{"formula": "GeWO4", "sg": "P213", "xc": "DFT-HSE06", "calculated bandgap [eV]": 5.1}
{"formula": "HfSi2", "sg": "Cmcm", "xc": "DFT-r2SCAN", "V/N [Å³ per atom]": 17}
{"formula": "In4Ga2O9 (31-1)", "sg": "C2/c", "xc": "DFT-r2SCAN", "E_vac − E_VBM [eV]": 6.2}
{"formula": "La2Sn3Bi5", "sg": "Cmmm", "xc": "DFT-r2SCAN", "V/N [Å³ per atom]": 31}